Computed values

compound, space group, case, functional, remark, result
WCoNiSi3, #25, -, PBEsol, -, cell volume per atom 13.5 Å^3/atom
NbAu4, I4/m, -1.6% uniaxial strain along [001], r²SCAN, -, DOS near E_F (about ±0.2 eV) 0.911 states/eV per atom; E(ε) − E(0) 1.109 meV/atom; σ_uniaxial (tensile > 0) -0.964 GPa
EuIn2O4I, P4/mmm, -, r²SCAN, -, largest local spin magnetic moment μ_spin 6.082 Bohr magnetons
BaMgPH, #186, -, EV93, -, "ε_∞ (isotropic average) 6.079; n_avg (long-wavelength limit, mean over directions) 2.466"
Rb2MnGeS4, #121, -, r²SCAN, -, electron effective mass m* 0.77 m_0
DyNi2O6, P-31m, -, r²SCAN, -, calculated VBM–CBM gap 0.36 eV
Ti2CoAl3, #123, -, r²SCAN, -, DOS near E_F (about ±0.4 eV) 0.693 states/eV per atom
Tl2Se5, I4/m, -, MS-PBEl, -, ΔH_f -0.04 eV per atom
Cd5ZnS5Se, #156, -, r²SCAN, without LO-TO splitting, highest phonon wavenumber at q = 0 (without LO–TO splitting) 319 1/cm
rubidium hexafluorotantalate(V), #225, -, SevenNet-l3i5 (machine-learned potential), -, cell volume per atom 26.8 Å^3/atom
NaAlAsH, P63mc, at 12 GPa, PBEsol+D3(BJ)-ATM, -, cell volume per atom 14.3 Å^3/atom
ScAlGe, P21/m, -, PBEsol, -, cell volume per atom 17.6 Å^3/atom
Au2InZn3, P-4m2, -, MACE-MPA-0 (machine-learned potential), without LO-TO splitting, highest phonon wavenumber at q = 0 (without LO–TO splitting) 149 1/cm
SrPtGe3, #42, -, r2SCAN+SOC, -, cell volume per atom 20.6 Å^3/atom
AgHg2InTe3Se, Cm, -, LC-ωPBE, -, excess enthalpy over a mechanical mixture of I-42m AgHg2InSe4 and I-42m AgHg2InTe4 7.135 meV/atom
Zr2Co2Ag, #71, -0.75% isotropic strain within the (001) plane, r²SCAN, without LO-TO splitting, highest phonon wavenumber at q = 0 (without LO–TO splitting) 311 1/cm
Cs2RuZnC6N6, #225, -, MACE-MPA-0 (machine-learned potential), -, lowest zone-center optical phonon frequency (negative if imaginary) 11.36 1/cm
Cs2SrCd2S4, #12, -, PBEsol, without LO-TO splitting, highest phonon wavenumber at q = 0 (without LO–TO splitting) 288 1/cm
ordered Cd0.25Hg0.75Te, #115, using the MgHg3Te4 cell parameters, N12, without LO-TO splitting, highest phonon wavenumber at q = 0 (without LO–TO splitting) 144 1/cm
ordered Sc0.5Al0.5N, #38, -, HSE06, -, ρ_calc 4.185 g/cm^3; mean NN distance 2.043 angstrom; cell parameter a 4.326 angstrom; unit cell dimension b 4.330 angstrom; lattice constant c 12.70 angstrom; average Al-site bond length (6 nearest neighbors) 2.127 angstrom
In3Ga2P4Sb, R3m, +0.8% biaxial strain in the (0001) plane, N12, -, calculated VBM–CBM gap 0.00 eV
ordered In0.5Ga0.5S, #160, uniaxial strain ε = +1% along [0001], HSE06+D3(BJ), without LO-TO splitting, highest phonon wavenumber at q = 0 (without LO–TO splitting) 350 1/cm
Ca2C3, #12, -, RPA@r2SCAN, -, ΔH_f -0.23 eV per atom
MgPtPdSi, #47, -, optB88-vdW, doubtful: it includes the strain energy of another functional's geometry, ΔH_f -0.50 eV per atom
K2Na2Cu4TeSe3, #8, -, PBEsol, -, G_H 22.66 GPa; Hill Young's modulus E_H 57.06 GPa; highest Γ-point phonon frequency of the simulation cell 237.9 1/cm; excess enthalpy over a mechanical mixture of P-3m1 KNaCu2Te2 and P-3m1 KNaCu2Se2 10.67 meV/atom; Voigt-Reuss-Hill Poisson ratio ν_VRH 0.259; longitudinal sound speed in the polycrystalline material 3.913 km/s
Sc3InAl2N6, Pmmm, -, HSE06, -, calculated VBM–CBM gap 1.92 eV
SrLuAgS3, #63, -, PET-OMAD-S (machine-learned potential), -, G_H 20.38 GPa; Hill Young's modulus E_H 54.16 GPa; highest Γ-point phonon frequency of the simulation cell 290.5 1/cm; Voigt-Reuss-Hill Poisson ratio ν_VRH 0.329; longitudinal sound speed in the polycrystalline material 3.656 km/s; polycrystalline transverse sound velocity 1.846 km/s
SrNiAuZn, R3m, -, MACE-MPA-0 (machine-learned potential), -, elastic tensor component C44 13.95 GPa; Voigt-Reuss-Hill Poisson ratio ν_VRH 0.299; longitudinal sound speed in the polycrystalline material 3.281 km/s; polycrystalline transverse sound velocity 1.756 km/s; Debye temperature from elastic wave velocities 207.2 K
Ba2In3Ge, #166, -, PET-MAD-S 1.6 (machine-learned potential), -, elastic tensor component C44 22.88 GPa; Voigt-Reuss-Hill Poisson ratio ν_VRH 0.257; longitudinal sound speed in the polycrystalline material 3.166 km/s; polycrystalline transverse sound velocity 1.810 km/s; Debye temperature from elastic wave velocities 193.4 K
YIn2AlN4, #82, -, PBEsol, doubtful, direction-averaged hole mass m_h (harmonic mean) 2.187 m_0
CsMgZn3Sb3, Pmm2, -, MACE-MPA-0 (machine-learned potential), -, ΔH_f -0.26 eV per atom
LaFClI, R3m, +1.5% biaxial strain in the (0001) plane, PBEsol+D3, -, "E(ε) − E(0) 4.737 meV/atom; average in-plane normal stress (+ tensile, − compressive) 1.928 GPa"